Computed values

Task: estimate the DFT (r2SCAN) result for Cd3Sn2SeTe4 [I4mm, tetragonal].
Answer: ρ_calc 6.711 g cm⁻³, average distance from each atom to its closest neighbor 2.936 Å, lattice parameter along the a axis 4.363 Å, length of lattice vector c 30.27 Å and mean distance d_avg of the 6 nearest atoms from the Cd site 3.046 Å

Q: What does DFT (LDA) give for V9TiRe2 [Cmmm, orthorhombic] (remark: doubtful: it includes the strain energy of another functional's geometry)?
A: The energy relative to the composition-weighted average of V3Re and V3Ti in their P4/mmm forms is -5.255 meV/atom.

Task: estimate the DFT-PBEsol result for Ag3Ge [Pm-3m].
Answer: electronic DOS in a window of about ±0.2 eV centered on the Fermi energy 0.311 states/eV per atom, average vF 10.57 10⁵ m/s, G_VRH 26.18 GPa, modulus of elasticity (Hill average) 72.71 GPa, single-crystal elastic constant C11 131.6 GPa and single-crystal elastic constant C12 97.71 GPa

Q: What does DFT-PBEsol give for Ga3PAsBi [Imm2, orthorhombic]?
A: The lowest zone-center optical phonon frequency (negative if imaginary) is 38.49 cm-1, the orientation-averaged phonon thermal conductivity at room temperature is 8.652 W m-1 K-1 and the orientation-averaged phonon thermal conductivity at room temperature for isotopically pure material is 8.730 W m-1 K-1.